## hexagonal Ni3TiGe2 [#194]
DFT-LDA results
remark: doubtful: it includes the strain energy of another functional's geometry
formation energy: -0.52 eV per atom

## tetragonal YAgPo2 [#123]
DFT-LDA results
remark: doubtful: it includes the strain energy of another functional's geometry
relative energy vs. R-3m ordering: 49.65 meV/atom

## tetragonal NbTe4 [#124], [001] axis strained uniaxially by +2.25%
r2SCAN meta-GGA results
unit-cell parameter a: 6.573 angstrom
length of lattice vector c: 7.095 angstrom
crystallographic density D_x: 6.537 g/cm³
average nearest-neighbor distance: 2.910 angstrom
minimum distance from Te to its nearest neighbors: 2.910 angstrom
longest center-to-vertex distance in the Te coordination polyhedron: 2.970 angstrom
expt.: unstrained NbTe4 (P4/mcc): a = 6.499, c = 6.837 Å (subcell of superstructure)

## tetragonal CaRb2F2I2 [#139]
DFT (PBEsol) results
remark: without LO-TO splitting
ω_max(Γ): 238 cm⁻¹

## monoclinic AlGa7As2Sb6 [#6], +2.4% equibiaxial strain in (001)
r2SCAN meta-GGA results
unit-cell parameter a: 8.740 angstrom
b lattice parameter: 4.370 angstrom
length of lattice vector c: 11.75 angstrom
crystallographic density D_x: 5.163 g/cm³
average nearest-neighbor distance: 2.589 angstrom
minimum distance from Sb to its nearest neighbors: 2.631 angstrom

## orthorhombic TlK2PO4 [#44]
SCAN results
volume: 17.0 A^3/atom

## orthorhombic Ti2Ba3O7 [#44]
DFT-LDA results
remark: doubtful
directionally averaged hole effective mass (harmonic mean): 5.662 mₑ

## tetragonal NiCo2Fe5 [#139], +1% equibiaxial strain in (001)
DFT (PBEsol) results
volume: 11.1 A^3/atom